| Compound | Space group | Case | Theory | Remark | Result |
|---|---|---|---|---|---|
| NiSi (nickel monosilicide) | Pnma | P interstitial, P on the Si site with the host atom pushed off it, p(P2) = 1 bar, assuming no compound formation | DFT (r2SCAN) | not checked against measurements; the lowest interstitial has a host atom off its site, which may take a high barrier to reach; in the undisturbed crystal it would dissolve less, bind to vacancies much more strongly and perhaps move faster | log₁₀ ceq (dissolved P atoms per host atom, T = 100 °C) -29.3; log₁₀ ceq (dissolved P atoms per host atom, T = 400 °C) -18.3; log₁₀ ceq (dissolved P atoms per host atom, T = 800 °C) -13.1 |
| PtAl₂ (platinum dialuminide) | Fm3̄m | P interstitial, P on the Pt site with the host atom pushed off it, p(P2) = 1 bar, assuming no compound formation | PBEsol on rescaled r²SCAN geometries | not checked against measurements; the lowest interstitial has a host atom off its site, which may take a high barrier to reach; in the undisturbed crystal it would dissolve less, bind to vacancies much more strongly and perhaps move faster; beyond the dilute limit, so only a formal value | log₁₀ ceq (dissolved P atoms per host atom, T = 100 °C) 13.1; log₁₀ ceq (dissolved P atoms per host atom, T = 400 °C) 5.5; log₁₀ ceq (dissolved P atoms per host atom, T = 800 °C) 2.0 |
| Ti₂N (dititanium nitride) | P4₂/mnm | P interstitial, P on the N site with the host atom pushed off it, p(P2) = 1 bar, assuming no compound formation | PBEsol on rescaled r²SCAN geometries | not checked against measurements; the lowest interstitial has a host atom off its site, which may take a high barrier to reach; in the undisturbed crystal it would dissolve less, bind to vacancies more strongly and perhaps move faster; beyond the dilute limit, so only a formal value | log₁₀ ceq (dissolved P atoms per host atom, T = 100 °C) 1.2; log₁₀ ceq (dissolved P atoms per host atom, T = 400 °C) -1.4 |
| Ni₂Si (dinickel silicide) | Pnma | P interstitial, host Si forced off its site and replaced there by P, exposed to 1 bar PH₃ + 1 bar H₂, compound formation suppressed | DFT (r2SCAN) | not checked against measurements; the lowest interstitial has a host atom off its site, which may take a high barrier to reach; in the undisturbed crystal it would dissolve less, bind to vacancies more strongly and perhaps move faster | log₁₀ ceq (dissolved P atoms per host atom, T = 100 °C) -43.7; log₁₀ ceq (dissolved P atoms per host atom, T = 400 °C) -24.2; log₁₀ ceq (dissolved P atoms per host atom, T = 800 °C) -15.0 |
| W (wolfram) | Pm3̄n | P–vacancy complex, ground-state W site, vacancies at equilibrium, 1 bar PH₃ + 1 bar H₂, ignoring compound formation | PBEsol on rescaled r²SCAN geometries | not checked against measurements; beyond the dilute limit, so only a formal value | log₁₀ ceq (dissolved P atoms per host atom, T = 800 °C) -0.8 |